Calculated properties

Compound; Space group; System; Theory; Remark; Energy per atom relative to the bulk crystal at 0 K [eV per atom]; Surface excess energy based on nominal area at 0 K [J/m^2]
Ag (silver); Fm-3m, #225; isolated 3.08 nm thick (111) slab, 13 atomic layers; PBEsol on rescaled r²SCAN geometries; not checked against measurements; 0.068; 1.00